Computed values

When O at the asymmetric 35.4° grain boundary (1 -4 1)/(-11 -4 5) (Σ27) in fcc Cu (lowest-energy decoration found, 9.83 solute atoms per nm²) is calculated with RPBE (remark: not checked against measurements; the solute changed the boundary's structure; a lower structure may exist), the segregation energy from its most stable site in bulk Cu (negative if bound) (mean per solute atom) is -1.14 eV.